Calculated properties

At the LAK on r2SCAN geometries level, an O atom (bonded to 2 In and 2 Zn; 3.63 Å from the defect) at an O vacancy holding one H (charge +1; as H on metal; the missing O was bonded to 3 In and 1 Zn; nearest metals In at 2.0 Å, In at 2.3 Å, Zn at 2.6 Å, In at 2.7 Å and In at 3.6 Å) in amorphous oxide of In and Zn in the atomic ratio 1:3 (remark: such values missed their lab check; a learned potential made the glass; the sign means little, as η is near 1) shows a nuclear quadrupole coupling constant C_Q of ¹⁷O of 2.44 MHz.
According to RPBE ΔSCF on r2SCAN+rVV10 geometries, a surface Ru atom (bonded to 9 Ru, and to F of the adsorbate; 1.2 Å below the adsorbate-free surface's top heavy atom; one of 2 alike) beside intact adsorbed SF4 on O-precovered Ru(0001) (0.25 ML, hcp sites, 2×2) (adsorbate coverage of 0.99 per nm²) (remark: its lab check passed, but had no case like this; at best metastable, as a reacted form is lower; a bond of the surface opens) has an E_B(Ru 3d5/2) (E_F = 0, calibrated to one experimental line) of 279.59 eV and an E_B(Ru 3d5/2) − E_B(substrate Ru 3d5/2) of -0.40 eV.
According to HSE06 ΔSCF on r2SCAN+rVV10 geometries, a surface Si atom (bonded to Si and 2 Ge, and to C of the adsorbate; 0.5 Å below the adsorbate-free surface's top heavy atom) beside intact adsorbed hexafluorobutadiene on pristine Si0.5Ge0.5(100) with buckled dimers in a p(2×2) arrangement (adsorbate coverage of 0.82 per nm²) (remark: its lab check passed, but had no case like this; one random arrangement of the alloy) has a Si 2p3/2 core-level binding energy (CLBE, from the surface's pre-adsorption vacuum level, aligned to one measured peak) of 104.39 eV and an E_B(Si 2p3/2) − E_B(substrate Si 2p3/2) of 0.16 eV.
At the r2SCAN with HSE06 band edges level, Cd on Ti's site in rhombohedral BaTiO3 (space group R3m) (in the growth that favours it most, with chemical potentials relative to the elements of -1.42 eV for Cd and -8.9 eV for Ti) (remark: not checked against measurements) shows an E_form at the VBM (q = 0) of 2.46 eV, an E_form at the VBM (q = -2) of 3.91 eV and a midgap formation energy of -0.05 eV.
According to PBEsol, Ba-doped Sr5Ti4O13 (Ruddlesden-Popper phase, 2 Sr replaced per 2 formula units) (lowest arrangement found, stress-free, space group Cc) (remark: not checked against measurements) has a lowest non-acoustic phonon frequency at the gamma point (44-atom cell, LO-TO splitting omitted) of 43 cm^-1 and a Gamma-point frequency of the top optical branch (44-atom cell, nonanalytic term omitted) of 812 cm^-1.
According to DD-RSH-CAM, a nickel dopant on an yttrium site in YAG (Y3Al5O12) (remark: this charge state isn't settled) has a nearest-neighbour Ni–O distance, charge state +5 of 1.87 angstrom, an off-center distance of the Ni dopant, charge state +5 of 0.78 angstrom, a nearest-neighbour Ni–O distance, charge state +4 of 1.93 angstrom and an off-center distance of the Ni dopant, charge state +4 of 0.71 angstrom.
At the r2SCAN+rVV10 level, a surface Ti atom (bonded to 5 N, and to Si of the adsorbate; level with the adsorbate-free surface's top heavy atom) beside intact adsorbed SiH3 on clean (100)-oriented TiN surface (adsorbate coverage of 0.86 per nm²) shows a shortest Ti–N bond length of 2.12 angstrom, a maximum Ti–N bond length of 2.15 angstrom and a surface–adsorbate Ti–Si bond length of 2.64 angstrom.
At the LDA level, layered hexagonal (held flat) Al0.75Sc0.25N with Ca on 4.17% of the cation sites and Si on 4.17% of the cation sites (stress-free, one quasi-random Al32Sc12Si2Ca2N48 cell) (remark: not checked against measurements) shows a unit-cell parameter a of 3.399 angstrom and a cell parameter c of 4.216 angstrom.
At the r2SCAN level, vanadium (V, which isn't a vacancy) on Si's site in 4H-SiC (space group P63mc) (4H polytype, charge +1, on the Si site with 4 C at 1.89 to 1.90 Å, atom: Si with 4 C at 1.87 to 1.91 Å, 3.1 Å from the defect) shows a ground-state partial charge on silicon from Bader analysis of 2.73 e and a shift in the QTAIM atomic charge of Si from its value in the defect-free crystal of -0.01 e.
According to G0W0@ωB97X-D3(BJ)//ωB97X-D3(BJ), gaseous BMe2(OPh) (name: dimethyl(phenoxy)borane) has a vertical ionization energy from occupied level 1 (counted from the HOMO, degenerate levels as one) of 8.9 eV, a vertical ionization energy from occupied level 2 (counted from the HOMO, degenerate levels as one) of 9.4 eV, a vertical ionization energy from occupied level 3 (counted from the HOMO, degenerate levels as one) of 11.0 eV, a vertical ionization energy from occupied level 4 (counted from the HOMO, degenerate levels as one) of 11.6 eV, a vertical ionization energy from occupied level 5 (counted from the HOMO, degenerate levels as one) of 12.7 eV and a vertical ionization energy from occupied level 6 (counted from the HOMO, degenerate levels as one) of 12.9 eV.
At the ωB97X-D3(BJ) level, the reaction of Ti(CH3O)3F with CH3OH to form Ti(CH3O)4 and HF in the gas phase shows a length of the reacting Ti–F bond in the first reactant of 1.79 angstrom, a Mayer bond order of the reacting Ti-F bond in the first reactant of 0.88, a q(Ti) (Hirshfeld, reactant 1) of 0.69 e, a reacting H-O bond distance in reactant 2 of 0.96 angstrom and a H–O Mayer bond order in the second reactant (reacting bond) of 0.98.
According to HSE06, a Si atom (bonded to 2 O at 1.58 to 1.64 Å and 2 N at 1.74 to 1.77 Å; bonded to the added O; 2.0 Å into the amorphous Si4O5N2 from the interface) at a Si dangling bond (backed by two N and one O) with added O (charge -1; 2.7 Å into the amorphous Si4O5N2 from the interface) in a stack of Si4O5N2 on Si(001) (remark: one small model of the interface) has a ground-state IAO charge of Si of 1.66 e.
At the PBEsol ΔSCF on r2SCAN+rVV10 geometries level, an O atom (in C4H10AlO; bonded to C and Al; accepting an H bond from O) of the adsorbed product of the step O-H* + AlMe2(OiPr) → O-AlMe(OiPr)* + CH4 on hydroxylated (0001) surface of α-Al2O3 with a bridging OH density of 15.3 nm⁻² (adsorbate coverage of 0.73 per nm²) (remark: its lab check passed, but had no case like this; the product may have lower forms) shows an E_B(O 1s) − E_B(substrate O 1s) of 0.46 eV.
According to HSE06 ΔSCF on r2SCAN+rVV10 geometries, a C atom (in C2H5; bonded to 3 H and C) of reacted AlEt3 (split into C4H10Al (on Hf and O) and C2H5 (on Hf)) on bare m-HfO2(001) surface (adsorbate coverage of 0.95 per nm²) (remark: its lab check passed, but had no case like this; the surface is metastable, as it has a lower form; other products may be lower) has a C 1s core-level binding energy (CLBE, from the surface's pre-adsorption vacuum level, aligned to one measured peak) of 289.62 eV.
At the r2SCAN level, P at the Σ = 19 (331)[1-10] symmetric tilt boundary in face-centered cubic Cu (GB solute coverage = 0.9 atoms nm⁻²) (remark: this method missed its lab check) shows an impurity segregation energy at its preferred segregation site, relative to its preferred site in bulk copper (negative if bound) of -0.53 eV.
At the r2SCAN level, an In atom (bonded to 6 O; 2.81 Å from the defect) at an O vacancy holding two H (charge 0; as two H on metals; the missing O was bonded to 4 In; nearest metals In at 1.9 Å, In at 2.1 Å, In at 2.4 Å, In at 2.6 Å and In at 3.4 Å) in amorphous oxide of In and Zn in the atomic ratio 2:1 (remark: such values missed their lab check, which had only other elements; a learned potential made the glass) shows an indium-115 quadrupolar coupling C_Q of 135 MHz and a η_Q of 0.86.